DFT results

rhombohedral SnGeSb2Te5 in R3m, rhombohedral | rev-vdW-DF2 | lattice parameter a: 4.296 Å | c-axis length: 53.96 Å | mass density: 6.196 g cm⁻³ | mean NN distance: 2.994 Å [experiment: SnGeSb2Te5 (trigonal, P-3m1): density 6.46 g/cm³ (X-ray density)]
monoclinic Re4S2SeTe5 in Pm, monoclinic | DFT-HSE06 | calculated E_g: 0.0 eV